Computed values

## orthorhombic Ba1 Cu1 O5 Sm2 (Pnma)
GGA-PBE results
electronic permittivity: 6.60

## zinc-blende BP (F-43m), on the r2SCAN structure
r2SCAN with independent particles and HSE06's gap results
electronic permittivity: 8.02
experiment: electronic permittivity = 7.8 (300 K)